Simulation summary

- a-InGaZnO4 model prepared by cooling at 3 K/ps, Ga atom (bonded to 5 O; 2.14 Å from the defect) at an O vacancy holding one H (charge +1; as H on metal; the missing O was bonded to 3 Ga; nearest metals Ga at 1.6 Å, Ga at 2.1 Å, Ga at 2.7 Å, Ga at 2.8 Å and In at 3.3 Å): LAK on r²SCAN geometries (remark: such values missed their lab check; a learned potential made the glass; includes a lasting rearrangement of the glass) nuclear quadrupole coupling constant C_Q of ⁷¹Ga -24.1 MHz